First-principles data

MgZn2CdS3Se (Cm)
functional: PET-OMAD-S (machine-learned potential)
aggregate shear-wave velocity VS: 2.335 km/s
elastic-constant Debye temperature TD: 278.3 K

trigonal AlAs5N3P3 (#156)
functional: PET-OMat-S (machine-learned potential)
mean atomic volume: 21.0 Å³ per atom

chalcopyrite magnesium silicon arsenide
functional: DFT (PBEsol)
bulk modulus B: 63 GPa

tetragonal Bi3Cd4Cs (#123)
functional: TASK
N(E) within ~0.2 eV of EF: 0.095 states/eV per atom

RbCa2Cl5 (Immm), at 1.5 GPa
functional: DFT (PBEsol)
static dielectric constant: 7.6

rhombohedral La2Te3 (lanthanum sesquitelluride) (#167)
functional: r²SCAN+D3(BJ)
formation enthalpy: -1.77 eV atom⁻¹
experiment: La2Te3 (I-43d): formation enthalpy -187.5 kcal/mol (298 K)

cubic ordered Na0.5Li1.5O (#224)
functional: DFT-LDA
GH: 19.76 GPa
isotropic Young's modulus in the Voigt–Reuss–Hill (VRH) scheme: 54.72 GPa
highest Gamma-point phonon wavenumber of the calculated cell: 599.6 cm^-1
Poisson's ratio from the Hill-averaged bulk and shear moduli: 0.385

Zn2SnSiAs4 (I-42m), -1.6% biaxial strain in the (001) plane
functional: r2SCAN meta-GGA
mean atomic volume: 22.8 Å³ per atom

Pd2AgCu3 (P4/mmm)
functional: BEEF-vdW
mean atomic volume: 14.5 Å³ per atom

cubic ordered Mg0.25Zn0.75Se (#215)
functional: PET-OMat-S (machine-learned potential)
GH: 24.08 GPa
isotropic Young's modulus in the Voigt–Reuss–Hill (VRH) scheme: 62.72 GPa
highest Gamma-point phonon wavenumber of the calculated cell: 287.1 cm^-1
ZnSe–MgSe mixing energy (F-43m endmembers as reference): 9.421 meV per atom
Poisson's ratio from the Hill-averaged bulk and shear moduli: 0.302
longitudinal sound speed in the polycrystalline material: 4.321 km/s

tetragonal AsS3Sc4 (#139)
functional: DFT (PBEsol)
bulk modulus B: 105 GPa

tetragonal Ag2KPS4 (#121)
functional: r²SCAN+D4
theoretical lowest direct band-gap energy E_dir: 1.969 eV